1. GaAlSb2 (gallium aluminum antimonide) (P3m1), (11-20) face, 8.7 Å slab: PBE ionisation energy 4.89 eV
2. Pt2Se3Te (P3m1), isolated sheet, layer count 1: PBE+D3(BJ) DOS within ~0.2 eV of E_F 0.224 states/eV per atom
3. luzonite AlGa3As4: PBEsol (remark: doubtful) average high-frequency dielectric constant 13.38, orientationally averaged refractive index in the long-wavelength limit 3.659
4. La3AgGeS7 (P63), neutral La vacancy defect, vs. pure elements, 24 atoms/cell: revPBE+D3(BJ) formation energy E_f 8.91 eV